Simulation summary

[ωB97M-V/SMD//B3LYP-D4] attack of aqueous HF on Si(GeH3)2F–H (molecular model of SiGe) with Si–H bond rupture, 3 additional explicit water molecules, 1 M etchant, associative mechanism (remark: this method missed its lab check; the change with temperature is unreliable): Gibbs energy barrier at 80 °C (largest rise from the reactants or any minimum reached first) = 73.6 kJ/mol, log10 of the Eyring rate per bond in s⁻¹ (80 °C, 1 mol/L of etchant) = 2.0
[r²SCAN+rVV10] amorphous HfO2 with 6.7 OH per nm², reaction O-H* + HfCp(NMe2)3 → O-Hf(C5H5)(NMe2)2* + HNMe2 (HfCp(NMe2)3 = (cyclopentadienyl)tris(dimethylamido)hafnium) at a full inhibitor layer of iodoethane (bound by EtI → C2H5* + I*; 1.7 per nm²), less one molecule per cell,, 1.19 nm² cell (remark: one patch of a glass that a learned potential made): Bader charge of the reacting O atom at the transition state = -1.33 e, Bader charge of the reacting H atom at the transition state = 0.56 e, Bader charge of the reacting Hf atom at the transition state = 2.36 e, Bader charge of the reacting N atom at the transition state = -1.22 e